Q: What does HSE06-D3(BJ)//r2SCAN+rVV10 give for the etch step (*Si)2(*SiCl)GeCl + Cl(g) → Ge-Cl-Si, with the radical bridging the two atoms whose bond has parted (Cl• breaking the Ge-Si dimer bond, from the Ge side; Ge in place of the reacting Si atom) on dimer-reconstructed Si(100)-(2×1) surface with each dimer atom capped by one Cl (lateral cell area of 1.18 nm²) (remark: not checked against measurements; without the halogen atom's spin-orbit coupling)?
A: The binding energy of the reactant on the surface before reaction (negative if bound) is -0.29 eV.

Task: estimate the r2SCAN+rVV10 result for the etch step (*Ge)(*GeH)(*Si)SiH + HF(g) → (*GeH)(*Si)SiHF + *GeH (HF breaking the Si-Ge back bond) on Si0.5Ge0.5(100)-(2×1), with one H on each dimer atom (at the Si that starts bonded to H at 1.49, Si at 2.36, Ge at 2.40 and Ge at 2.45 Å, whose 2.40 Å bond breaks, 1.22 nm² cell) (remark: not checked against measurements; one random arrangement of the alloy).
Answer: initial-state adsorption energy Ead (negative for binding) -0.23 eV and energy change on forming the product from the separated reactants -0.37 eV

Q: What does rev-vdW-DF2//r2SCAN+rVV10 give for the etch step (*CH2)SiF2(CH3) + HF(g) → *CH3 + SiF3(CH3)(g) (HF breaking the last Si-C back bond) on α-cristobalite SiO2(101) with 4.9 single silanols per nm² (1.63 nm² cell) (remark: not checked against measurements)?
A: The initial-state adsorption energy Ead (negative for binding) is -0.56 eV, the ΔE (separated reactants → separated products) is -1.10 eV, the energy of reaction from infinitely separated reactants to surface-bound products prior to desorption is -1.44 eV and the desorption energy E_des of the volatile product is 0.33 eV.